Computed values

1. ZnO, N dopant on an O site paired with Li in an interstitial position (N(O)–Li(i)), charge state 0, Cs symmetry: RPBE at r²SCAN's lattice average N–Zn bond length over 4 bonds to the defect N 1.940 Å, average Li–O bond length over 2 bonds to the defect Li 1.938 Å